Computed values

Crystal	Symmetry	Theory	Result
CuAlS₂(101) on In₂Ge₂O₇(010)	-	r2SCAN+rVV10 with HSE06 band edges	valence offset (film less substrate) 2.08 eV; conduction offset (film less substrate) 1.34 eV
Ba₂HfS₄(110) on Ag₃AsSe₃(112̄0)	-	r2SCAN+rVV10 with HSE06 band edges	valence offset (film less substrate) -1.19 eV; conduction offset (film less substrate) -0.914 eV
P4/nmm ThOS(001) on P-3m1 MgAl2C2(0001)	-	r2SCAN+rVV10 with HSE06 band edges	valence offset (film less substrate) -1.79 eV; conduction offset (film less substrate) -2.47 eV
MoS₂/PtO₂ heterobilayer	-	r2SCAN+rVV10 with HSE06 band edges	electron barrier from the lower sheet into the upper 0.562 eV
WSeS/HfS₃ heterobilayer	-	HSE06 with r2SCAN's spin-orbit shift	calculated lower sheet's gap 1.94 eV; calculated upper sheet's gap 1.90 eV
Fe2 Si1 V1	Fm3̄m	DFT (r2SCAN)	net moment 0.00 μB/atom
ZrO2-terminated BaZrO₃(001) covered by TiN(001)	-	r2SCAN+rVV10	spacing 2.23 Å
CuSe₂(010)/Si₂N₂O(110) stack	-	r2SCAN+rVV10	shortest distance across 1.84 Å; interface dipole -0.634 eV